Task: estimate the DFT-r2SCAN result for the S(O)-Cu(i) associate in monoclinic hafnium(IV) oxide (P21/c) (charge state -1, at the O site coordinated by 3 Hf at 2.04–2.14 Å).
Answer: q_Bader(O) for one atom 2.9 Å from the defect center -1.30 e, q_Bader(O) for one atom 3.0 Å from the defect center -1.37 e, ⟨q_Bader⟩ over 2 O atoms at 3.2 Å from the defect centre -1.28 e, q_Bader(O) for one atom 3.3 Å from the defect center -1.33 e, q_Bader(Hf) for one atom 3.5 Å from the defect center 2.59 e and q_Bader(Hf) for one atom 3.6 Å from the defect center 2.54 e

Task: estimate the DFT-HSE06 result for Hf0.5Zr0.5O2:Ho (18.8 cat%) in the monoclinic P21/c phase with compensating V_O on 4.69% of sites (relaxed lattice parameters and positions (zero stress), one Hf13Zr13Ho6O61 SQS, no configurational averaging) (remark: not checked against measurements).
Answer: ε∞ (mean) 4.20

Q: What does rev-vdW-DF2 give for WF6 on F-terminated TiN(111), with a full F layer occupying the next N layer's sites (associative (non-dissociative) adsorption at 1.08 nm⁻²) (remark: not checked against measurements; an idealized termination)?
A: The binding energy to the surface (negative if bound) is -0.31 eV.

Task: estimate the r²SCAN+rVV10//rev-vdW-DF2 result for bond scission in adsorbed SiCH3 yielding CH3* + Si* on the Co/Si termination of CoSi2(110) (remark: not checked against measurements).
Answer: reaction energy for separately adsorbed reactants and products 0.77 eV

Task: estimate the RPBE//rev-vdW-DF2 result for Si2H6 adsorbed on Ru(0001) precovered with 3.1 Me-amd per nm² (1.59 nm² cell, Me-amd: N,N'-dimethylacetamidinate) (remark: the same calculation in rev-vdW-DF2 missed its lab check on clean surfaces; an adsorbed state may be short-lived; only a state on top of the layer, and a chemisorbed one may have been missed; it may split as it lands).
Answer: ΔE_ads (negative for stable adsorption) 0.24 eV

Q: What does DFT-HSE06 give for H(Sb) in Al8SbAs7 (F-43m) (chemically ordered alloy) (remark: a further charge may be stable)?
A: The maximum stable charge state, q_max is 2 e.

Q: What does r²SCAN+rVV10 give for the band of the C-H stretch of CH3 bonded to N (the highest in wavenumber of 3 such; 2 modes per cell) at the reacting site before the step NMe2* + H* → HNMe2 (earlier: HNMe2 dissociates at a bond to H) on bare Ir(111) (1.0 nm² cell) (remark: such values missed their lab check in r2SCAN+rVV10)?
A: The min. harmonic freq. in the band is 3006 1/cm and the highest harmonic normal-mode frequency within the band is 3011 1/cm.

Q: What does HSE06 on r²SCAN+rVV10 geometries give for antipolar orthorhombic (Pbca) Hf0.5Zr0.5O2 with Al on 12.5% of the cation sites and Mo on 6.25% of the cation sites (stress-free, one quasi-random Hf13Zr13Al4Mo2O64 cell) (remark: not checked against measurements)?
A: The relative energy with respect to the ferroelectric Pca2_1 phase is 47.1 meV per formula unit.

Q: What does DFT-PBEsol give for Al(i) in monoclinic gallium sesquioxide (q = +3)?
A: The on-site spring constant k_min of aluminum in the most compliant direction is 17.8 eV/Å², the on-site force constant of Al along the intermediate principal axis is 20.6 eV/Å² and the on-site force constant of Al along the stiffest direction is 23.3 eV/Å².

Q: What does DFT-HSE06 give for C_O with added H near the a-Al2O3/a-InGaZn4O7 interface (6.6 Å into the a-InGaZn4O7 from interface 1) (remark: one site in one model; includes a wider rearrangement of the stack; the passivant doesn't stay bonded at the defect; not checked against measurements)?
A: The binding energy with respect to atomic H (positive = exothermic binding), q = +2 → +2 is 1.66 eV, the binding energy with respect to atomic H (positive = exothermic binding), q = +1 → +1 is 3.21 eV, the binding energy with respect to atomic H (positive = exothermic binding), q = 0 → 0 is 2.82 eV, the binding energy with respect to atomic H (positive = exothermic binding), q = -1 → -1 is 4.02 eV and the Eb(H) at EF = EC of a-InGaZn4O7 (vs. free H atom, Eb > 0 means bound) is 2.73 eV.

Q: What does PBEsol on HSE06 geometries give for the Ge(Al)-V(N) associate in wurtzite aluminium nitride (charge +1, spin 1/2, about Cs symmetry, nucleus: N with 3 Al at 1.89 to 1.91 Å and 1 Ge at 1.93 Å, 1.93 Å from the atom with the most spin)?
A: The isotropic part of the nitrogen-14 hyperfine tensor is 18.5 MHz, the ¹⁴N anisotropic hyperfine constant b (A∥ = a + 2b) is 2.88 MHz, the ¹⁴N NQCC is 1.58 MHz and the N↑ − N↓ in the atom's Voronoi cell is 0.060 electrons.

Q: What does r²SCAN+rVV10 give for an MFM capacitor at V = 0 (film: Pca21 ZrO2 (001), both electrodes: W (110)) (8 cation planes thick, bcc W strained to fit the film, abrupt single-domain model, polarization counted from cubic fluorite, with 1/2 O added for each outermost cation at its top interface, polarized away from the top interface, planes counted from the interface that the polarization points away from) (remark: not checked against measurements)?
A: The layer-averaged cation Bader charge (cation layer 7) is 2.67 e and the layer-averaged cation Bader charge (cation layer 8) is 2.28 e.